First-principles data

Crystal	Space group	Method	min. optical phonon freq. at Γ (imag. as negative) [cm⁻¹]
P$_{4}$Sn$_{3}$	No. 176	PBE	-146.1